Simulation summary

r2SCAN run on CdBeSe2 (space group Pna21) finished: Cd-projected mean phonon frequency = 102 cm-1, Be-projected mean phonon frequency = 441 cm-1, Se-projected mean phonon frequency = 157 cm-1
r2SCAN+rVV10 run on Sr2SiTe2S2 (space group P21/m) finished: Sr-projected mean phonon frequency = 98 cm-1, Si-projected mean phonon frequency = 361 cm-1, Te-projected mean phonon frequency = 88 cm-1, S-projected mean phonon frequency = 237 cm-1
r2SCAN+U run on Mn4Ta2O9 (space group P-3c1, #165) finished: Mn-projected mean phonon frequency = 188 cm-1, Ta-projected mean phonon frequency = 176 cm-1, O-projected mean phonon frequency = 430 cm-1
r2SCAN run on β-MnS (space group F-43m, #216) finished: Mn-projected mean phonon frequency = 161 cm-1, S-projected mean phonon frequency = 247 cm-1
r2SCAN run on BaRhIrO6 (space group P312, #149) finished: Ba-projected mean phonon frequency = 82 cm-1, Rh-projected mean phonon frequency = 256 cm-1, Ir-projected mean phonon frequency = 193 cm-1, O-projected mean phonon frequency = 436 cm-1
r2SCAN run on ZnP3O9 (space group Cc, #9) finished: average phonon frequency = 491 cm-1, Θ_D from the first moment of the phonon DOS = 943 K, max. phononic bandgap width = 169 cm-1, energy of zero-point lattice vibrations = 91.4 meV/atom, specific heat at constant volume at 298 K = 0.701 kJ/(kg K)
r2SCAN run on BaLaAgO3 (space group P21/m) finished: Ag-projected mean phonon frequency = 102 cm-1, Ba-projected mean phonon frequency = 95 cm-1, La-projected mean phonon frequency = 130 cm-1, O-projected mean phonon frequency = 330 cm-1
r2SCAN+U run on Na3Fe(PO4)2 (space group C2/c) finished: Na-projected mean phonon frequency = 183 cm-1, Fe-projected mean phonon frequency = 248 cm-1, P-projected mean phonon frequency = 640 cm-1, O-projected mean phonon frequency = 496 cm-1
r2SCAN+U run on Mg2Mn2Ta2O9 (space group P-3c1) finished: Mg-projected mean phonon frequency = 314 cm-1, Mn-projected mean phonon frequency = 189 cm-1, Ta-projected mean phonon frequency = 181 cm-1, O-projected mean phonon frequency = 448 cm-1
r2SCAN+rVV10 run on Ag3SbTe4 (space group Pmn21, #31) finished: average phonon frequency = 96 cm-1, Θ_D from the first moment of the phonon DOS = 184 K, max. phononic bandgap width = 23 cm-1, energy of zero-point lattice vibrations = 17.9 meV/atom, specific heat at constant volume at 298 K = 0.204 kJ/(kg K)
r2SCAN run on α-BaZn2As2 (space group Pnma, #62) finished: Ba-projected mean phonon frequency = 83 cm-1, Zn-projected mean phonon frequency = 134 cm-1, As-projected mean phonon frequency = 153 cm-1
r2SCAN run on NbCoB2 (space group Pnma, #62) finished: Nb-projected mean phonon frequency = 208 cm-1, Co-projected mean phonon frequency = 246 cm-1, B-projected mean phonon frequency = 585 cm-1
r2SCAN run on spinel CdRh2O4 finished: Cd-projected mean phonon frequency = 130 cm-1, Rh-projected mean phonon frequency = 258 cm-1, O-projected mean phonon frequency = 492 cm-1
r2SCAN+rVV10 run on CaCl2·6H2O (space group P321) finished: Ca-projected mean phonon frequency = 200 cm-1, O-projected mean phonon frequency = 383 cm-1, H-projected mean phonon frequency = 1652 cm-1, Cl-projected mean phonon frequency = 132 cm-1
r2SCAN run on BaRh2Ge4S6 (space group Pbca, #61) finished: Ba-projected mean phonon frequency = 79 cm-1, Rh-projected mean phonon frequency = 199 cm-1, Ge-projected mean phonon frequency = 194 cm-1, S-projected mean phonon frequency = 258 cm-1
r2SCAN run on MgRu2O6 (space group P-31m) finished: Mg-projected mean phonon frequency = 260 cm-1, Ru-projected mean phonon frequency = 222 cm-1, O-projected mean phonon frequency = 449 cm-1
r2SCAN+U run on perovskite HoVO3 finished: Ho-projected mean phonon frequency = 130 cm-1, V-projected mean phonon frequency = 314 cm-1, O-projected mean phonon frequency = 433 cm-1
r2SCAN run on LiYSeS (space group R3m, #160) finished: Li-projected mean phonon frequency = 185 cm-1, Y-projected mean phonon frequency = 147 cm-1, Se-projected mean phonon frequency = 137 cm-1, S-projected mean phonon frequency = 217 cm-1
r2SCAN run on Y2HfO5 (space group Cmcm, #63) finished: Y-projected mean phonon frequency = 207 cm-1, Hf-projected mean phonon frequency = 161 cm-1, O-projected mean phonon frequency = 419 cm-1
r2SCAN+U+rVV10 run on CoMn2O6 (space group C2/m, #12) finished: Co-projected mean phonon frequency = 342 cm-1, Mn-projected mean phonon frequency = 336 cm-1, O-projected mean phonon frequency = 502 cm-1
r2SCAN run on CaFe4Al8 (space group I4/mmm, #139) finished: Ca-projected mean phonon frequency = 210 cm-1, Fe-projected mean phonon frequency = 213 cm-1, Al-projected mean phonon frequency = 269 cm-1
r2SCAN+U run on MnSc2TeO8 (space group Cmmm) finished: Mn-projected mean phonon frequency = 320 cm-1, Sc-projected mean phonon frequency = 286 cm-1, Te-projected mean phonon frequency = 252 cm-1, O-projected mean phonon frequency = 458 cm-1
r2SCAN run on Al4As2O9 (space group Pbam, #55) finished: Al-projected mean phonon frequency = 450 cm-1, As-projected mean phonon frequency = 243 cm-1, O-projected mean phonon frequency = 501 cm-1
r2SCAN+rVV10 run on ordered GeSe0.5S0.5 (space group P21/m, #11) finished: Ge-projected mean phonon frequency = 133 cm-1, Se-projected mean phonon frequency = 139 cm-1, S-projected mean phonon frequency = 223 cm-1
r2SCAN+U run on glaucochroite (CaMnSiO4) finished: Ca-projected mean phonon frequency = 230 cm-1, Mn-projected mean phonon frequency = 182 cm-1, Si-projected mean phonon frequency = 579 cm-1, O-projected mean phonon frequency = 465 cm-1
r2SCAN run on MnAl2Se3S (space group P1) finished: Mn-projected mean phonon frequency = 160 cm-1, Al-projected mean phonon frequency = 316 cm-1, Se-projected mean phonon frequency = 146 cm-1, S-projected mean phonon frequency = 249 cm-1
r2SCAN+rVV10 run on Ba6As3O (space group Cmc21, #36) finished: Ba-projected mean phonon frequency = 78 cm-1, As-projected mean phonon frequency = 107 cm-1, O-projected mean phonon frequency = 266 cm-1
r2SCAN run on LiNbO3-type MgTiO3 finished: Mg-projected mean phonon frequency = 326 cm-1, Ti-projected mean phonon frequency = 331 cm-1, O-projected mean phonon frequency = 450 cm-1
r2SCAN+rVV10 run on mixed-valence perovskite CsAuCl3 finished: Cs-projected mean phonon frequency = 47 cm-1, Au-projected mean phonon frequency = 96 cm-1, Cl-projected mean phonon frequency = 162 cm-1
r2SCAN run on Ca2MgRuO6 (space group P21/c, #14) finished: average phonon frequency = 346 cm-1, Θ_D from the first moment of the phonon DOS = 664 K, max. phononic bandgap width = 32 cm-1, energy of zero-point lattice vibrations = 64.4 meV/atom, specific heat at constant volume at 298 K = 0.645 kJ/(kg K)
r2SCAN run on Li9NS3 (space group Pm-3m, #221) finished: Li-projected mean phonon frequency = 362 cm-1, N-projected mean phonon frequency = 408 cm-1, S-projected mean phonon frequency = 211 cm-1
r2SCAN run on Lu3RuO7 (space group Amm2) finished: Lu-projected mean phonon frequency = 126 cm-1, Ru-projected mean phonon frequency = 276 cm-1, O-projected mean phonon frequency = 428 cm-1